Computed values

DFT (r2SCAN) predicts that Ba3Cu2Zn2P4 (P-3m1) has a Drude plasma energy ħΩ_p of 0.68 eV, an rms band velocity at the Fermi level of 2.47 ×10⁵ m/s, a ρ0 × λ of 285 ×10⁻¹⁶ Ω m², a plasma frequency along the direction where it is lowest of 0.37 eV, a maximum plasma energy ħω_p of 0.79 eV and a ρ0λ along the best axis of 221 ×10⁻¹⁶ Ω m². DFT (r2SCAN) gives GdYO2(OH)2 (Pm) a number of electrons in occupied 2p states per O atom of 4.9, a centre of gravity of the occupied O 2p states with respect to the top of the valence band of -2.09 eV, a number of electrons in occupied 1s states per H atom of 0.3 and a centre of gravity of the occupied H 1s states with respect to the top of the valence band of -5.81 eV. hybrid DFT (HSE06) gives FrCrV2O7 (P2/c) a theoretical minimum direct band gap of 3.29 eV and a theoretical SOC-corrected band gap of 3.13 eV. DFT (r2SCAN) predicts that ZrNi4Rh (F-43m) has a G-modulus of 104 GPa, a Young's modulus of 267 GPa, a negative ratio of transverse to axial strain of 0.29, a D_calc of 9.42 g/cc, a bulk modulus of 209 GPa and a universal elastic anisotropy index of 0.01.